HISS run on Ga3NO3 (R-3m) finished: calculated energy band gap = 4.4 eV
TM run on fcc Al finished: calculated energy band gap = 0.0 eV [lab value: band gap 0 eV (a metal, no gap)]
DFT-PBEsol run on Rb4Br3I (Cmmm) (remark: without LO-TO splitting) finished: highest Γ-point phonon frequency = 95 cm-1
HSE12s run on Ta4Pd (I4/mmm) (remark: without LO-TO splitting) finished: highest Γ-point phonon frequency = 191 cm-1
DFT-HSE06 run on ordered Al0.75In0.25P0.5Sb0.5 (Cm) finished: calculated energy band gap = 1.1 eV
EV93 run on Ga2TaAsO8 (Cmmm), -3.6% biaxial strain in the (010) plane finished: mean electronic dielectric constant ε∞ = 4.371, mean long-wavelength refractive index = 2.091
DFT-HSE06 run on CrRh2Sn (I4/mmm), +2% uniaxial strain along [110] finished: total magnetic moment per atom = 0.0 μB per atom
DFT-PBEsol run on K2CaPbBr6 (R3) finished: E_form = -1.7 eV/atom
HSE12 run on Ti2Sn (P63/mmc), -3% biaxial strain in the (0001) plane (remark: without LO-TO splitting) finished: highest Γ-point phonon frequency = 321 cm-1
DFT-r2SCAN run on LaRh2Ge2 (I4/mmm) finished: mean density of states in a window of roughly ±0.2 eV centred on EF = 0.499 states/eV per atom, polarization-averaged intraband plasma energy = 4.059 eV, bare in-plane plasma frequency ωp,ab = 3.241 eV, intraband plasma energy for polarisation parallel to the c axis = 5.331 eV, (ρλ)_avg over directions = 16.65 10⁻¹⁶ Ω m², basal-plane ρλ = 23.24 10⁻¹⁶ Ω m²
DFT-r2SCAN run on ordered ScAl0.5Ga0.5WO6 (P-3) finished: unit cell dimension a = 5.073 Å, c lattice constant = 8.554 Å, ρ = 6.501 g cm⁻³, mean nearest-neighbor separation = 1.941 Å
PET-OMAD-S (machine-learned potential) run on NaAg3ZrSe4 (P-43m) finished: volume = 27 A^3/atom